Simulation summary

δ-AuSn(10-12) surface [P6_3/mmc]
functional: PBE
specific surface energy: 0.56 J/m^2

CoAuO2 [P6_3/mmc]
functional: r2SCAN
ρ_calc: 10.92 g/cm^3
formation energy ΔEcp relative to the most competing phases: -69 meV per atom
cohesive energy of the solid: 4.38 eV atom⁻¹

Cs2Cu(SH)S [C2/m]
functional: r²SCAN+rVV10
atomic volume: 31.1 Å3/atom

PtIrCl7F [C2], ISPIN = 1
functional: r²SCAN+rVV10
E_form: -0.74 eV atom⁻¹